Calculated properties

Within DD-RSH-CAM, Nb on Zn's site in MgZnSe2 (P-4m2) (an ordered alloy) is found to have a dNN(Nb–Se) at q = +3 of 2.40 Å, a distance of the Nb atom from the lattice site, charge +3 of 0.01 Å, a dNN(Nb–Se) at q = +2 of 2.47 Å, a distance of the Nb atom from the lattice site, charge +2 of 0.01 Å, a dNN(Nb–Se) at q = +1 of 2.54 Å and a distance of the Nb atom from the lattice site, charge +1 of 0.01 Å.